NiHfBr₆ [R3] by r²SCAN+U (remark: the magnetic order is undecided) → net moment 0.25 μB per atom